Computed values

- (001) Cr2MnTe6V surface (space group I41/amd, no. 141): r²SCAN surface energy σ 0.34 J/m^2
- Mn3SiB (space group P-6m2), (11-20) surface: r²SCAN surface energy σ 1.67 J/m^2
- NaFe4In2SbO12 (space group Pmna), (001) surface: r²SCAN+U surface energy σ 1.29 J/m^2
- HgCd2 (space group I4/mmm), (111) surface: r²SCAN surface energy σ 0.50 J/m^2
- (110) CuS4YZr surface (space group Imma, no. 74): r²SCAN surface energy σ 0.53 J/m^2
- (11-2) LaMnO6SbSr surface (space group Pc, no. 7): r²SCAN+U (remark: may be polar) surface energy σ 1.14 J/m^2
- (101) Mn4PdPt3 surface (space group I4/mmm, no. 139): r²SCAN+rVV10 surface energy σ 2.04 J/m^2
- (30-34) AuBa5Sb3 surface (space group P63/mcm, no. 193): r²SCAN surface energy σ 0.51 J/m^2
- K14AgBiO4(PO4)4 (space group P1), (1-11) surface: r²SCAN (remark: perhaps lowered by a distortion) surface energy σ 0.33 J/m^2
- Th2SbON (space group I-4m2), (116) surface: r²SCAN+rVV10 surface energy σ 1.35 J/m^2
- (012) FeMnSi surface (space group Pnma, no. 62): r²SCAN surface energy σ 2.08 J/m^2
- Fe5Si3 (space group P63/mcm), (10-10) surface: r²SCAN surface energy σ 2.21 J/m^2